| crystal | symmetry | functional | near-Fermi-level density of states (DOS, window half-width ≈ 0.4 eV) [states/eV per atom] |
|---|---|---|---|
| ScFe2SiC | Cmcm | DFT-HSE06 | 0.424 |